Computed values

zinc oxide (ZnO) (#186), B4 structure, uniaxial strain εzz with z ⊥ (112̄0), εxx = εyy = 0 by r2SCAN -> small-strain longitudinal modulus 212 GPa